First-principles data

Task: estimate the PBEsol+SOC result for trigonal CoAuIn (No. 156).
Answer: density of states within about 0.2 eV of the Fermi level 0.781 states/eV per atom, largest spin moment on one atom 1.036 μB and largest orbital moment on one atom, in size 0.085 μB

Task: estimate the DFT (PBEsol) result for the (100) surface of ZrNb2N (P4/nmm) (9.8 Å film).
Answer: density of states within about 0.2 eV of the Fermi level 0.865 states/eV per atom

Q: What does MS0 give for trigonal Mg2Ir3Sb (No. 164) (remark: doubtful: the average over energy may be far from the value at the Fermi level itself, and can even change the other way)?
A: The density of states within about 0.2 eV of the Fermi level is 0.473 states/eV per atom.

Q: What does r2SCAN meta-GGA give for the (101) face of tetragonal HfMoN (No. 129) (8.8 Å film)?
A: The density of states within about 0.2 eV of the Fermi level is 0.594 states/eV per atom.

Q: What does HSE06 hybrid DFT give for tetragonal Ag4Zn5 (No. 139)?
A: The density of states within about 0.2 eV of the Fermi level is 0.210 states/eV per atom.

Task: estimate the HSE06 hybrid DFT result for the (10-11) face of trigonal Sc2Hf3N4 (No. 164) (8.1 Å film).
Answer: density of states within about 0.2 eV of the Fermi level 0.323 states/eV per atom

Q: What does GAM give for the (010) surface of MoAs2 (C2/m) (6.6 Å film)?
A: The density of states within about 0.2 eV of the Fermi level is 0.712 states/eV per atom.

Q: What does r2SCAN meta-GGA give for a (101) film of LaYAu4 (about 10 Å thick) (remark: doubtful)?
A: The density of states within about 0.2 eV of the Fermi level is 0.493 states/eV per atom.

Task: estimate the HSE06 hybrid DFT result for the (001) face of orthorhombic La2Au (No. 62) (4.7 Å film).
Answer: density of states within about 0.2 eV of the Fermi level 1.307 states/eV per atom

Q: What does HSE06 hybrid DFT give for the (010) face of orthorhombic BaAg5Zn2 (No. 71) (7.6 Å film) (remark: doubtful)?
A: The density of states within about 0.2 eV of the Fermi level is 0.446 states/eV per atom.

Q: What does r2SCAN meta-GGA give for Y2ScAg (P4/mmm)?
A: The density of states within about 0.2 eV of the Fermi level is 1.484 states/eV per atom and the mean Fermi velocity is 2.314 10⁵ m/s.

Task: estimate the DFT (PBEsol) result for the (001) surface of Zr2Sn (Pnma) (13.7 Å film).
Answer: density of states within about 0.2 eV of the Fermi level 0.971 states/eV per atom

Task: estimate the HSE06 hybrid DFT result for the (110) face of tetragonal WRh8 (No. 139) (11.4 Å film).
Answer: density of states within about 0.2 eV of the Fermi level 0.855 states/eV per atom

Task: estimate the v2-sregTM result for a thin (001)-oriented layer of Sc6Ag5Sn (about 7 Å thick ({110} on the underlying cubic axes), with Cd for the outermost Ag).
Answer: density of states within about 0.2 eV of the Fermi level 1.193 states/eV per atom

Q: What does HISS give for tetragonal MgW4Ir5 (No. 123)?
A: The density of states within about 0.2 eV of the Fermi level is 0.335 states/eV per atom.

Task: estimate the DFT (PBEsol) result for a thin (110)-oriented layer of WRu2Si (about 8 Å thick (on the ordered crystal's own axes)).
Answer: density of states within about 0.2 eV of the Fermi level 0.772 states/eV per atom

Task: estimate the MGGAC result for the (100) face of monoclinic WTiSiGe3 (No. 5) (4.2 Å film).
Answer: density of states within about 0.2 eV of the Fermi level 0.501 states/eV per atom

Task: estimate the DFT-LDA result for tetragonal Pt5Ni4Cu (No. 123).
Answer: density of states within about 0.2 eV of the Fermi level 1.645 states/eV per atom, spin polarisation near the Fermi level -27.72 % and largest spin moment on one atom 0.562 μB

Task: estimate the r2SCAN meta-GGA result for the (001) surface of NiCu3 (Pmmn) (12.9 Å film) (remark: doubtful).
Answer: density of states within about 0.2 eV of the Fermi level 0.414 states/eV per atom

Task: estimate the HISS result for the (10-11) face of rhombohedral Pd6Ga8Al (No. 148) (11.7 Å film).
Answer: density of states within about 0.2 eV of the Fermi level 0.260 states/eV per atom

Q: What does DFT-LDA give for the (11-20) face of rhombohedral Np2NSb (No. 166) (5.0 Å film)?
A: The density of states within about 0.2 eV of the Fermi level is 3.695 states/eV per atom and the spin polarisation near the Fermi level is 74.69 %.

Q: What does TM give for a thin (001)-oriented layer of Au3Ag4 (about 12 Å thick, with Hg for the outermost Ag)?
A: The density of states within about 0.2 eV of the Fermi level is 0.280 states/eV per atom.

Q: What does DFT (PBEsol) give for a thin (101)-oriented layer of Ta5Nb2 (about 10 Å thick ({710} on the underlying cubic axes), with Ti for the outermost Ta)?
A: The density of states within about 0.2 eV of the Fermi level is 1.164 states/eV per atom.

Task: estimate the r2SCAN meta-GGA result for the (100) face of tetragonal YTiIr2Al (No. 119) (8.0 Å film).
Answer: density of states within about 0.2 eV of the Fermi level 0.776 states/eV per atom

Q: What does HSE06 hybrid DFT give for the (110) face of tetragonal GeP (No. 107) (10.0 Å film)?
A: The density of states within about 0.2 eV of the Fermi level is 0.303 states/eV per atom.

Q: What does mBEEF give for the (100) face of monoclinic Pt2Ag (No. 11) (8.1 Å film)?
A: The density of states within about 0.2 eV of the Fermi level is 1.139 states/eV per atom.

Task: estimate the HSE06 hybrid DFT result for tetragonal Pt2PdCu3 (No. 123).
Answer: density of states within about 0.2 eV of the Fermi level 0.379 states/eV per atom

Q: What does r2SCAN meta-GGA give for the (100) face of tetragonal Pt4Sn (No. 87) (9.4 Å film)?
A: The density of states within about 0.2 eV of the Fermi level is 0.750 states/eV per atom.

Q: What does DFT (PBEsol) give for the (10-10) surface of CuIn6Sb2 (P-62m) (20.4 Å film) (remark: doubtful)?
A: The density of states within about 0.2 eV of the Fermi level is 0.438 states/eV per atom.

Task: estimate the DFT-LDA result for MgPt2Si2 (C2/m).
Answer: density of states within about 0.2 eV of the Fermi level 0.278 states/eV per atom

Task: estimate the HSE06 hybrid DFT result for the (11-20) face of rhombohedral Ti2GeN (No. 166) (4.5 Å film).
Answer: density of states within about 0.2 eV of the Fermi level 0.394 states/eV per atom

Task: estimate the r2SCAN meta-GGA result for the (010) face of orthorhombic TiTaAl4 (No. 63) (12.2 Å film) (remark: doubtful).
Answer: density of states within about 0.2 eV of the Fermi level 0.387 states/eV per atom